Crystal; Space group; Case; Functional; γ_surf [J m-2]
Cs12FeIr3F28; Immm; (11-1) surface; r²SCAN; 0.2